DFT results

| Compound | System | Method | V/N [Å³/atom] |
|---|---|---|---|
| half-Heusler HfPtGe | (111) in-plane biaxial strain of +2.4% | DFT (PBEsol) | 19.6 |